Simulation summary

rhombohedral Cr<sub>2</sub>O<sub>3</sub> (chromium oxide) (#167) / HSE06+D3 (remark: the highest of several in any direction) / LO(Γ) frequency 770 1/cm
wolframite-type WMgO<sub>4</sub> / RPBE (remark: the highest of several in any direction) / LO(Γ) frequency 871 1/cm
BaFe12O19 (P63/mmc) / PBE+U (remark: the highest of several in any direction) / LO(Γ) frequency 640 1/cm
cubic SrTiO3 (Pm-3m) / r2SCAN0 (remark: the highest of several) / LO(Γ) frequency 807 1/cm
ferroelectric Nb<sub>2</sub>Bi<sub>2</sub>SrO<sub>9</sub> / HSE06+D3 (remark: the highest of several in any direction) / LO(Γ) frequency 928 1/cm
tetragonal Na<sub>3</sub>PS<sub>4</sub> / HSE06+D3 (remark: the highest of several in any direction) / LO(Γ) frequency 589 1/cm
rock-salt EuS (Fm-3m) / GGA-PBEsol (remark: the same as its TO mode, since it is a metal in this method) / LO(Γ) frequency 221 1/cm [measured: zone-centre LO phonon 266 cm⁻¹ (300 K)]
rutile MgF<sub>2</sub> / r²SCAN (remark: the highest of several in any direction) / LO(Γ) frequency 623 1/cm
cubic perovskite ZrBaO<sub>3</sub> / revPBE (remark: the highest of several) / LO(Γ) frequency 644 1/cm
monoclinic WNiO<sub>4</sub> / GGA-PBE (remark: the highest of several in any direction) / LO(Γ) frequency 817 1/cm
orthorhombic FeYO<sub>3</sub> / r²SCAN (remark: the highest of several in any direction; with HSE06's ε∞) / LO(Γ) frequency 689 1/cm
Al<sub>2</sub>MgO<sub>4</sub> spinel / r2SCANh (remark: the highest of several) / LO(Γ) frequency 867 1/cm
pyrochlore La2Hf2O7 (Fd-3m) / HSEsol (remark: the highest of several) / LO(Γ) frequency 667 1/cm
NdVO4 (I41/amd) / BLYP (remark: the highest of several in any direction) / LO(Γ) frequency 896 1/cm
tetragonal YPO<sub>4</sub> / r2SCAN+D3 (remark: the highest of several in any direction) / LO(Γ) frequency 1191 1/cm
brucite Mg(OH)2 (P-3m1) / RPBE (remark: it relaxed far from the starting structure; the highest of several in any direction) / LO(Γ) frequency 3794 1/cm
sulvanite VCu<sub>3</sub>S<sub>4</sub> (#215) / B3LYP (remark: the highest of several) / LO(Γ) frequency 458 1/cm
ilmenite TiCoO<sub>3</sub> / HSEsol (remark: the highest of several in any direction) / LO(Γ) frequency 784 1/cm
olivine NiLiPO<sub>4</sub> / revPBE (remark: the highest of several in any direction) / LO(Γ) frequency 1093 1/cm
trigonal Rb<sub>2</sub>ZrF<sub>6</sub> (rubidium zirconium fluoride) (#164) / RPBE (remark: the highest of several in any direction) / LO(Γ) frequency 531 1/cm
K2SO4 (Pnma) / r2SCAN0 (remark: the highest of several in any direction) / LO(Γ) frequency 1244 1/cm
wurtzite CdS (#186) / HSEsol (remark: the highest of several in any direction) / LO(Γ) frequency 305 1/cm [measured: zone-centre LO phonon 305 cm⁻¹ (bulk value, Raman)]
alpha-GaCuO<sub>2</sub> / GGA-PBEsol (remark: the highest of several in any direction) / LO(Γ) frequency 736 1/cm
calomel (HgCl) / r2SCAN+rVV10 (remark: the highest of several in any direction) / LO(Γ) frequency 276 1/cm